| Compound | Case | Theory | Remark | Frozen-atom removal energy (to take neutral Cl far away with every atom frozen) [eV] |
|---|---|---|---|---|
| initially bare Si(100), with buckled dimers (p(2×2)), then modified (added HCl: 5.1 per nm²) | recoil ejection of Cl from the surface, kick along the outward normal to the Cl atom, which has 1 Cl-Si bond to the surface and is outermost, 1.18 nm² cell at 0 K | RPBE on r2SCAN geometries | the same calculation in r2SCAN missed its lab check on differences between elements' cohesive energies | 3.93 |